Simulation summary

With r2SCAN+rVV10, we obtain for the reaction Ga-O + HF → Ga-F + H-O of one molecule with one Ga-O bond in amorphous phase of Ga2O3 (before exposure to the molecule, at a single typical 2.01 Å bond, target Ga 6-fold coordinated by O, leaving O 3-fold by Ga at 107° and 131° to the bond) (remark: a learned potential made the glass) a net Bader charge of the gallium atom under attack of 2.02 e and a Bader charge of the leaving oxygen of -1.30 e.

Calculations on the reaction Ga-O + H2O → Ga-OH + H-O of one molecule with one Ga-O bond in amorphous InGaZnO4 (at one 1.84 Å bond picked as typical, with the attacked Ga bonded to 4 O, and the leaving O to 2 Ga and 1 Zn at angles of 118° and 122° to the bond, before the molecule comes) with r2SCAN+rVV10 (remark: a learned potential made the glass) yield a net Bader charge of the gallium atom under attack of 1.86 e and a Bader charge of the leaving oxygen of -1.28 e.